First-principles data

DFT (PBEsol) run on AlHf6SiC4 in P-6m2 finished: atomic volume = 15 Å³/atom
PET-MAD-S 1.6 (machine-learned potential) run on α-gallium(III) arsenate, +1.6% biaxial strain in (10-10), no Poisson relaxation finished: strain energy Es = 2.103 meV per atom, mean in-plane stress (negative in compression) = 1.480 GPa